Calculated properties

[PBEsol (partly with r²SCAN force constants) + T-matrix and Boltzmann transport] wurtzite ZnO (P63mc, No. 186), As-on-O substitution (As_O), [defect] = 1×10²⁰ cm⁻³, q = -1, ignoring scattering from mobile carriers (remark: the same calculation in r2SCAN missed its lab check on dopants that give free carriers; the defect's scattering is probably a little low; the longest shear waves are probably too slow): mean phonon-defect scattering rate (0.5 THz) = 0.094 ns⁻¹, mean phonon-defect scattering rate (1 THz) = 2.2 ns⁻¹
[HSE] Si vacancy close to the SiO2/4H-SiC interface, SiO2 covering both polar faces of the 4H-SiC, SiC side of interface 2 between C-face 4H-SiC(000-1) and SiO2, depth 3.8 Å, site with bonds to 4 C (remark: one site in one model): net spin moment (charge state -4) = 0.00 μB, shortest distance across the vacancy, C-C (charge state -4) = 3.32 Å
[RPBE on rescaled r²SCAN geometries] Al2 Cu1 (I4/mcm, No. 140), O–O interstitial–interstitial complex, θ-phase structure, supercell of 96 sites, pair separation 4.83 Å, no shared host neighbors, 4 Al neighbors per O (remark: not checked against measurements): binding energy (positive if they attract) = -0.036 eV
[ωB97X-D3(BJ)] homogeneous gas reaction in which Rh(CH2CHCH2)(CO)2 and Si2H6 swap ligands to yield RhH(CO)2 and CH2CHCH2SiH2SiH3: transition-state entropy at 298 K and 1 bar (relative to the separated reactants, singlet path, step 2 of 2) = -180.3 J/(mol K), zero-point contribution to the transition-state enthalpy (relative to the separated reactants, singlet path, step 2 of 2) = 8.5 kJ/mol
[r²SCAN] amorphous In-Ga-Zn oxide (In:Ga:Zn = 2:1:1), Ga atom (bonded to 5 O; 3.90 Å from the defect) at an O vacancy holding one H (charge +1; as H on metal; the missing O was bonded to 1 In, 1 Ga and 2 Zn; nearest metals In at 1.9 Å, Zn at 2.0 Å, Zn at 2.1 Å, Ga at 2.2 Å and Ga at 3.6 Å) (remark: not checked against measurements; a learned potential made the glass; without the cell's charged background, about 0.2 eV higher per unit of positive charge; with the core hole its sign may differ): initial-state Ga 1s binding-energy shift (relative to its element's mean in the defect-free film) = 0.07 eV, initial-state Ga 1s binding-energy shift (relative to the same atom without the defect) = 0.15 eV
[ωB97M-V//ωB97X-D3(BJ)] the gas-phase ion-pair formation e⁻ + Ti(OiPr)2 → Ti(OiPr)⁺ + OiPr⁻ + e⁻ (remark: not checked against measurements): thermochemical threshold energy at 0 K = 9.16 eV
[r²SCAN+rVV10] bare Mo(110), C atom (bonded to H, 2 C and Hf; one of 5 alike) of intact adsorbed HfCp(NMe2)3, coverage 0.89 per nm²: bond length C-H = 1.08 Å, shortest bond length C-C = 1.41 Å, longest bond length C-C = 1.42 Å, bond length C-Hf = 2.61 Å, height above the adsorbate-free surface's top heavy atom = 5.3 Å
[optB88-vdW//rev-vdW-DF2] the reaction HCl* → Cl* + H* on Si-terminated tetragonal MoSi2(112) precovered with 4.8 Si per nm², 1.24 nm² cell (remark: the same calculation in rev-vdW-DF2 missed its lab check on clean surfaces' barriers): activation barrier from the adsorbed reactant = 0.13 eV, energy of the transition state relative to the gas-phase reactant = -0.25 eV, energy of the transition state less that on the clean surface, both relative to the gas = -0.20 eV
[r²SCAN] amorphous In-Ga oxide (In:Ga = 1:1), O atom (bonded to 1 In and 2 Ga; 3.41 Å from the defect) at an O vacancy (charge +2; the missing O was bonded to 1 In and 2 Ga; nearest metals Ga at 2.3 Å, Ga at 2.3 Å, Ga at 2.6 Å, Ga at 2.8 Å and In at 3.1 Å) (remark: such values missed their lab check; a learned potential made the glass): quadrupole coupling C_Q of ¹⁷O = 2.57 MHz, field-gradient asymmetry η = 0.70
[HSE06 on r²SCAN geometries] In-Ga-Zn oxide (amorphous, 3:2:1 metal atomic ratio), O atom (neighbours Ga at 1.89 Å (which has 4 O), In at 2.10 Å (5 O), In at 2.13 Å (4 O); 2.52 Å from the defect) at interstitial H (charge -1; as H on metal; nearest metals Zn at 1.8 Å, In at 1.9 Å, Ga at 2.9 Å, Zn at 3.1 Å and In at 3.1 Å) (remark: such values missed their lab check; a learned potential made the glass; usually not the lowest form at this charge): quadrupole coupling C_Q of ¹⁷O = 6.10 MHz, field-gradient asymmetry η = 0.28
[r²SCAN+rVV10] hydroxylated α-Al2O3(0001), with 15.3 bridging OH per nm², band of the symmetric C-H stretch of CH3 bonded to O (3 modes per cell) at the reacting site after the step O-H* + Hf(OMe)4 → O-Hf(OMe)3* + MeOH, 1.4 nm² cell (remark: such values missed their lab check in r2SCAN+rVV10; the product may have lower forms): harmonic wavenumber (intensity-weighted mean) = 2931 cm-1, anharmonic wavenumber (Morse estimate) = 2796 cm-1, harmonic wavenumber with D in place of H = 2101 cm-1
[DD-r²SCAN] α-quartz GeO2, O vacancy defect (Vac_O), ground-state configuration in each charge state (remark: not checked against measurements): transition level above valence band (+2/0) = 3.71 eV, pressure coefficient of the transition level's height above the valence band (+2/0) = 23 meV/GPa, pressure coefficient of the transition level's depth below the conduction band (+2/0) = 24 meV/GPa
[PBE0-D3(BJ)] the gas-phase reaction GaMe2(StBu) → GaMe2(SH) + Me2C=CH2 (remark: not checked against measurements): reaction enthalpy at 298 K = 73.0 kJ/mol, reaction entropy at 298 K and 1 bar = 190 J/(mol K)
[r²SCAN-D4//PBE0-D3(BJ)] gas-phase reaction CoCl2(tmeda) + H2 → CoHCl(tmeda) + HCl, tmeda: tetramethylethylenediamine (remark: not checked against measurements): reaction enthalpy at 298 K = 169.4 kJ/mol
[PBE0-D3(BJ)] gaseous [Li(OMe)]2: Li-O distance (centre to ligand) = 1.769 Å, intrinsic atomic orbital charge on the central Li = 0.88 e, Bader charge on the central Li = 0.90 e, distance between the two central atoms = 2.229 Å
[r²SCAN ΔSCF on r²SCAN+rVV10 geometries] clean W(110) surface, C atom (bonded to 3 H and S) of intact adsorbed MeSH, adsorbate coverage of 0.88 per nm² (remark: not checked against measurements; at best metastable, as a reacted form is lower): core-level C 1s binding-energy shift (relative to C bonded to 3 H and S in gaseous MeSH, after adding the adsorbate-free surface's work function) = -1.67 eV, initial-state part of the C 1s shift (relative to C bonded to 3 H and S in gaseous MeSH, after adding the adsorbate-free surface's work function) = 1.36 eV, final-state (screening) part of the C 1s shift (relative to C bonded to 3 H and S in gaseous MeSH, after adding the adsorbate-free surface's work function) = -3.03 eV
[r²SCAN] Al1 N2 Ti1 (I41/amd, No. 141), vacancy-mediated migration of Si, ordered compound, not a random alloy, X_N–V_N pair (X = migrating atom) (remark: not checked against measurements): solute-vacancy binding energy (positive if they attract) = 0.91 eV
[binary-encounter-Bethe (BEB) theory on Hartree-Fock orbitals with an ωB97M-V threshold] gaseous CuI, name: copper monoiodide (remark: not checked against measurements; its ionization threshold is unsure; Hartree-Fock's electronic state may differ from DFT's): total electron-impact ionization cross section at 70 eV = 9.14 Å², total electron-impact ionization cross section at 100 eV = 8.60 Å², total electron-impact ionization cross section at 200 eV = 6.81 Å², total electron-impact ionization cross section at 500 eV = 4.21 Å², total electron-impact ionization cross section at 1000 eV = 2.65 Å²
[optB88-vdW//rev-vdW-DF2] reaction Ir(Me-amd)(CO)* → Ir(CO)* + Me-amd* on Al/Ir-terminated IrAl(110), Me-amd: N,N'-dimethylacetamidinate (remark: this method puts whole depositions too far uphill): reaction energy (each species adsorbed separately) = 0.42 eV
[ωB97X-D3(BJ)] gaseous Zr(SH)2, name: bis(sulfanyl)zirconium (remark: a ground state's spin is unsure): zero-point energy = 0.451 eV, lowest harmonic wavenumber = 71 cm-1, highest harmonic wavenumber = 2643 cm-1
[HSE06 ΔSCF] m-HfO2(001) on a-SiO2, Si atom (bonded to 1 H at 1.44 Å and 3 O at 1.60 to 1.65 Å; bonded to the added H; 3.1 Å into the amorphous SiO2 from the interface) at interstitial H (charge -1; 2.3 Å into the amorphous SiO2 from the interface) in a stack (remark: atoms' shifts narrowly missed their lab check; one small model of the interface; includes a wider rearrangement of the stack; atoms move off their sites; the frozen core made Si's shifts 12% too large in test molecules): core-level Si 2p binding-energy shift (relative to the mean line inside the amorphous SiO2 without the defect) = -1.58 eV
[r²SCAN+rVV10] HfF4(100) + 1 HfF4 unit, reaction Hf* + F* + C2H6(g) → Hf(C2H5)* + HF(g) at the added Hf atom (originally bonded to 6 F), 1.52 nm² surface cell (remark: not checked against measurements): reaction energy of the ligand's uptake = 2.39 eV
[r²SCAN+rVV10//rev-vdW-DF2] conversion of adsorbed RhCl(CO)2 and adsorbed AlI3 into adsorbed AlClI3 and adsorbed Rh(CO)2 on Al/Rh-terminated RhAl(110) (remark: the same calculation in rev-vdW-DF2 missed its lab check; close to its periodic image, so may depend on the cell's size; no saddle, as the path falls straight to the products): energy of the proposed path's top above the separately adsorbed reactants = 2.33 eV
[B2GP-PLYP-D3(BJ)//ωB97X-D3(BJ)] gas-phase ion-pair formation e⁻ + Ir(thd) → Ir⁻ + thd⁺ (rearranged) + e⁻, thd: 2,2,6,6-tetramethyl-3,5-heptanedionato (remark: not checked against measurements): thermochemical threshold energy at 0 K = 7.95 eV